DFT results

Q: What does DFT-PBE give for La2AuIn [Fm-3m, cubic]?
A: The cell volume per atom is 29 Å³ per atom.

Q: What does r2SCAN+rVV10 give for CaV2O6 [C2/m]?
A: The crystal density is 3.26 g/cm3 and the cohesive energy is 6.08 eV per atom.